First-principles data

We ran r2SCAN+rVV10 on a Ge dangling bond (backed by three Ge) near the interface of GeO2 on Ge(001) (0.9 Å into the Ge from interface 1, total charge 0, reaction: Ge-F + H2O → Ge-OH + HF) (remark: one path at one site in one model; HSE06 and r2SCAN have different tops; not checked against measurements) and found that its ETS − [E(neutral passivated site) + E(H₂O, gas)] is 0.37 eV.
When a Si dangling bond back-bonded to three Si atoms near the Al₂O₃/Si(001) interface (0.5 Å into the Si from interface 2, the lower (001) face of Si against Al2O3, total charge 0, reaction: Si-H + H2O → Si-OH + H2) is calculated with HSE06 (remark: one path at one site in one model; not checked against measurements), the ETS − [E(neutral passivated site) + E(H₂O, gas)] is 1.70 eV and the energy of the final state with respect to the neutral passivated site alone and a free H₂O molecule is -0.44 eV.
We ran r2SCAN+rVV10 on Si_2O≡Si dangling bond near the Si(001)/HfO₂ interface (0.6 Å into the Si from interface 2, the lower (001) face of Si against HfO2, total charge 0, reaction: among the atoms of Si-F + H2O, a step that breaks Si-F, Hf-O, O-Hf, Hf-O and O-H and forms Si-O, O-Hf, O-H, Hf-F and Hf-O) (remark: one path at one site in one model; a more direct path may be much lower; an end point may not be fully relaxed; not checked against measurements) and found that its ETS − [E(neutral passivated site) + E(H₂O, gas)] is 0.53 eV.
When a Si DB backed by three O atoms near the Si(110)/SiO₂ interface (4.3 Å into the amorphous SiO2 from interface 2, total charge 0, reaction: Si-H + H2O → Si-OH + H2) is calculated with RPBE (remark: one path at one site in one model; may include a change elsewhere in the stack; not checked against measurements), the ETS − [E(neutral passivated site) + E(H₂O, gas)] is 1.91 eV and the energy of the final state with respect to the neutral passivated site alone and a free H₂O molecule is -0.08 eV.
When a threefold-coordinated Ga atom with one dangling bond and three N neighbours, near the interface between SiO₂ and the polar faces of GaN (0.7 Å into the GaN from interface 1, the Ga face, (0001), of GaN against SiO2, total charge 0, reaction: among the atoms of Ga-F + H2O, a step that breaks Ga-F, Ga-O and Ga-O and forms Ga-O, Ga-O and Ga-F) is calculated with HSE06 (remark: one path at one site in one model; a more direct path may be much lower; not checked against measurements), the ETS − [E(neutral passivated site) + E(H₂O, gas)] is 0.28 eV.
When a Si dangling bond back-bonded to three Si atoms near the HfSiO₄/Si(001) interface (0.5 Å into the Si from interface 2, the lower (001) face of Si against HfSiO4, total charge 0, reaction: Si-Cl + H2O → Si-OH + HCl) is calculated with RPBE (remark: one path at one site in one model; more than one step, with one saddle converged; not checked against measurements), the ETS − [E(neutral passivated site) + E(H₂O, gas)] is 1.48 eV.